Simulation summary

TaZr2MoB8 in Pmmm / DFT-PBEsol / formation enthalpy: -0.81 eV atom⁻¹